Computed values

With detailed balance with unit sticking on rev-vdW-DF2, we obtain for adsorbed AlClF$_{2}$ on the Al-terminated γ-TiAl(110) surface (remark: this method missed its lab check on binding energies) a log10 of the desorption rate constant in s⁻¹ (200 °C) of -5.7, a log10 of the desorption rate constant in s⁻¹ (300 °C) of -1.7 and a log10 of the desorption rate constant in s⁻¹ (400 °C) of 1.0.